First-principles data

With GGA-PBEsol, we obtain for Ti$_{2}$FeRh (Fm$\bar{3}$m) a density of 7.820 g/cm³, a mean distance to the nearest neighbour of 2.599 Å, a lattice constant a of 6.001 Å and a mean distance from Rh to its 8 nearest neighbours of 2.599 Å.